polar orthorhombic HfO$_2$ (space group 29) with cation-site Al at 6.25% and compensating O vacancies on 1.56% of the O sublattice, epitaxially strained to the (001) plane of the polar phase at +3% biaxial strain, in its own lowest-energy orientation, single Hf$_{30}$Al$_2$O$_{63}$ SQS / r2SCAN+rVV10 / effective coordination of Al atoms 5.1 / mean Al bond length 1.912 Å / effective coordination of Hf atoms 6.3 / mean Hf bond length 2.124 Å / effective coordination of O atoms 3.1 / mean O bond length 2.109 Å